Calculated properties

Compound; Case; Theory; Remark; Result
H at the Σ13 (431)[-111] symmetric tilt grain boundary in fcc Cu; interstitial, 1.02 solute atoms per nm²; r2SCAN + Landauer transport; "this method missed its lab check on pure metals' clean boundaries; may not be converged"; "impurity-induced excess boundary resistance (resistance × area) 0.025 fΩ m²; AR 0.167 fΩ m²; mean electron reflectivity 16.2 %; area-normalised Landauer conductance, G/A 0.9695 ×10¹⁵ S/m²"
chlorine at a Σ7 (321)[-111] symmetrical tilt grain boundary in face-centered cubic rhodium; replacing Rh, 1.23 solute atoms per nm²; LAK + Landauer transport; "the same calculation in r2SCAN missed its lab check on pure metals' clean boundaries; may not be converged"; "impurity-induced excess boundary resistance (resistance × area) 0.022 fΩ m²; AR 0.516 fΩ m²; mean electron reflectivity 54.6 %; area-normalised Landauer conductance, G/A 1.057 ×10¹⁵ S/m²"
Mg at the (10-11)[1-210] symmetric tilt grain boundary in hcp Ru; substituting for Ru, 7.6 solute atoms per nm²; LAK + Landauer transport; "the same calculation in r2SCAN missed its lab check on pure metals' clean boundaries; may not be converged"; "impurity-induced excess boundary resistance (resistance × area) 0.797 fΩ m²; AR 1.08 fΩ m²; mean electron reflectivity 63.8 %; area-normalised Landauer conductance, G/A 0.5887 ×10¹⁵ S/m²"
O at the asymmetric 33.6° grain boundary (-2 -13 5)/(-3 -3 2) (Σ33) in bcc Mo; lowest arrangement found, 1.43 solute atoms per nm²; PBEsol + Landauer transport; the same calculation in r2SCAN missed its lab check on pure metals' clean boundaries; "impurity-induced excess boundary resistance (resistance × area) 0.087 fΩ m²; AR 0.900 fΩ m²; 1 − T̄ for electrons incident from the (-2 -13 5) grain (T̄ = mean transmission probability) 53.4 %; 1 − T̄ for electrons incident from the (-3 -3 2) grain (T̄ = mean transmission probability) 52.6 %; area-normalised Landauer conductance, G/A 0.5894 ×10¹⁵ S/m²"
C at the Σ5 [001] symmetric tilt grain boundary with (210) boundary plane in fcc Ir; interstitial solute, areal density 6.05 nm⁻²; PBEsol + Landauer transport; "the same calculation in r2SCAN missed its lab check on pure metals' clean boundaries; the solute changed the boundary's structure; may not be converged"; "impurity-induced excess boundary resistance (resistance × area) 0.451 fΩ m²; AR 0.899 fΩ m²; mean electron reflectivity 65.0 %; area-normalised Landauer conductance, G/A 0.7230 ×10¹⁵ S/m²"
interstitial C at the asymmetric 52.2° grain boundary (3 -4 0)/(2 -11 10) (Σ75) in CsCl-type NiAl; site ranked 98 of 108 from the most stable by a learned potential, 0.81 solute atoms per nm²; PBEsol + Landauer transport; "the same calculation in r2SCAN missed its lab check on pure metals' clean boundaries; may depend on the cell's size; may not be converged"; "impurity-induced excess boundary resistance (resistance × area) 0.121 fΩ m²; AR 0.810 fΩ m²; 1 − T̄ for electrons incident from the (3 -4 0) grain (T̄ = mean transmission probability) 45.4 %; 1 − T̄ for electrons incident from the (2 -11 10) grain (T̄ = mean transmission probability) 45.8 %; area-normalised Landauer conductance, G/A 0.5627 ×10¹⁵ S/m²"
Σ3 (111)[1-10] symmetric tilt grain boundary of CsCl-structured RuAl with substitutional Ti on Ru sites; GB solute coverage = 6.49 atoms nm⁻²; PBEsol + Landauer transport; "the same calculation in r2SCAN missed its lab check on pure metals' clean boundaries; may not be converged"; "impurity-induced excess boundary resistance (resistance × area) 3.02 fΩ m²; AR 4.52 fΩ m²; mean electron reflectivity 86.2 %; area-normalised Landauer conductance, G/A 0.1908 ×10¹⁵ S/m²"
interstitial C solute at the asymmetric grain boundary in MnP-type NiSi with boundary planes (2 -3 5) and (-1 0 -1) and misorientation angle 104°; site 2 of 147, sorted from most to least stable with an ML potential, 0.79 solute atoms nm⁻²; r2SCAN + Landauer transport; "this method missed its lab check on pure metals' clean boundaries; may depend on the cell's size; may not be converged"; "impurity-induced excess boundary resistance (resistance × area) 0.54 fΩ m²; AR 2.47 fΩ m²; 1 − T̄ for electrons incident from the (2 -3 5) grain (T̄ = mean transmission probability) 58.2 %; 1 − T̄ for electrons incident from the (-1 0 -1) grain (T̄ = mean transmission probability) 61.3 %; area-normalised Landauer conductance, G/A 0.2415 ×10¹⁵ S/m²"